- gallium zinc oxide (amorphous, 1 Ga per 2 Zn), O vacancy holding one H (charge 0; as H on metal; the missing O was bonded to 2 Ga and 1 Zn; nearest metals Zn at 1.6 Å, Ga at 1.9 Å, Ga at 2.1 Å, Zn at 3.1 Å and Zn at 3.5 Å): r²SCAN (remark: not checked against measurements; a learned potential made the glass; this form is never the stable one in HSE06) standard deviation of the whole ESR pattern from In, Ga and H hyperfine splittings 81.4 mT, standard deviation of the whole ESR pattern from In, Ga and H hyperfine splittings (without the nucleus that adds most) 5.6 mT, participation ratio of the spin (as a share of a cell of about 160 atoms) 0.041
- reduced-density amorphous InGaZnO4 (ρ = 5.24 g cm⁻³), O vacancy holding one H (charge 0; as H on metal; the missing O was bonded to 2 In and 2 Zn; nearest metals In at 2.0 Å, Zn at 2.2 Å, Zn at 2.2 Å, In at 2.2 Å and Ga at 2.7 Å): r²SCAN (remark: not checked against measurements; a learned potential made the glass; it may ionize in a larger cell; this form is never the stable one in HSE06) standard deviation of the whole ESR pattern from In, Ga and H hyperfine splittings 64.9 mT, standard deviation of the whole ESR pattern from In, Ga and H hyperfine splittings (without the nucleus that adds most) 26.0 mT, participation ratio of the spin (as a share of a cell of about 170 atoms) 0.044
- amorphous In-Ga-Zn oxide (In:Ga:Zn = 4:2:3), O vacancy holding one H (charge 0; as H on metal; the missing O was bonded to 3 In and 1 Zn; nearest metals In at 1.9 Å, In at 2.4 Å, Zn at 2.5 Å, In at 2.6 Å and Zn at 3.6 Å): r²SCAN (remark: not checked against measurements; a learned potential made the glass; it may ionize in a larger cell; this form is never the stable one in HSE06) standard deviation of the whole ESR pattern from In, Ga and H hyperfine splittings 680.9 mT, standard deviation of the whole ESR pattern from In, Ga and H hyperfine splittings (without the nucleus that adds most) 26.4 mT, participation ratio of the spin (as a share of a cell of about 170 atoms) 0.026
- indium zinc oxide (amorphous, 1 In per 5 Zn), O vacancy holding one H (charge 0; as H on metal; the missing O was bonded to 3 In; nearest metals In at 2.1 Å, In at 2.2 Å, In at 2.8 Å, In at 3.5 Å and Zn at 3.6 Å): LAK on r²SCAN geometries (remark: not checked against measurements; a learned potential made the glass; it may ionize in a larger cell; this form is never the stable one in HSE06) standard deviation of the whole ESR pattern from In, Ga and H hyperfine splittings 671.2 mT, standard deviation of the whole ESR pattern from In, Ga and H hyperfine splittings (without the nucleus that adds most) 5.7 mT, participation ratio of the spin (as a share of a cell of about 150 atoms) 0.032
- gallium zinc oxide (amorphous, 2 Ga per 1 Zn), O vacancy (charge +1; the missing O was bonded to 2 Ga and 1 Zn; nearest metals Ga at 1.8 Å, Zn at 1.9 Å, Ga at 2.2 Å, Ga at 2.7 Å and Zn at 3.3 Å): LAK on r²SCAN geometries (remark: not checked against measurements; a learned potential made the glass; this form is never the stable one in HSE06) standard deviation of the whole ESR pattern from In, Ga and H hyperfine splittings 91.1 mT, standard deviation of the whole ESR pattern from In, Ga and H hyperfine splittings (without the nucleus that adds most) 4.9 mT, participation ratio of the spin (as a share of a cell of about 170 atoms) 0.036
- amorphous In-Ga oxide (In:Ga = 1:5), O vacancy holding one H (charge 0; as H on metal; the missing O was bonded to 1 In and 2 Ga; nearest metals Ga at 1.7 Å, In at 1.9 Å, Ga at 2.3 Å, Ga at 3.3 Å and In at 3.4 Å): r²SCAN (remark: not checked against measurements; a learned potential made the glass; this form is never the stable one in HSE06) standard deviation of the whole ESR pattern from In, Ga and H hyperfine splittings 124.9 mT, standard deviation of the whole ESR pattern from In, Ga and H hyperfine splittings (without the nucleus that adds most) 40.7 mT, participation ratio of the spin (as a share of a cell of about 180 atoms) 0.030